Compound & Symmetry & System & Functional & Remark & Result & measured \\
\hline
SnGe & Pmma, orthorhombic & - & GGA-PBE & - & formation energy 0.06 eV atom⁻¹ & - \\
AlCuTe₂ & - & 2D form & GGA-PBEsol & - & electron affinity χ 3.41 eV & - \\
SnHfSe₂S₂ & - & 2D form, uniaxial strain of -1.6% in the sheet plane, transverse to the shortest primitive vector & GGA-PBE & doubtful & E_vac − EF 6.01 eV & - \\
IrWNb₂O₈ & Cmm2, orthorhombic & - & GGA-PBE & - & formation energy -1.96 eV atom⁻¹ & - \\
cubic perovskite TiBaO₃ & - & +2% biaxial strain in (111), no Poisson relaxation & GGA-PBE & - & me* 0.62 m0 & unstrained TiBaO3 (phase not stated): electron mass 10 m_e (smallest effective mass, slightly oxygen-deficient) \\
Mo & Fm3̄m, cubic & - & GGA-PBE & - & density of states N(E) averaged over approximately EF ± 0.2 eV 1.313 states/eV per atom; avg. Fermi velocity vF 5.311 10⁵ m/s & - \\
IrMo & Pm3̄m, cubic & - & PET-OMAD-S (machine-learned potential) & - & energy difference ΔE with respect to the P3̄m1 phase 227.3 meV atom⁻¹ & - \\
AuCo & R3̄m, rhombohedral & same cell size and shape as AgAu & GGA-PBEsol & - & mean nearest-neighbour (NN) spacing 2.866 angstrom; Co-site bond length averaged over the 12 nearest neighbours 2.873 angstrom & - \\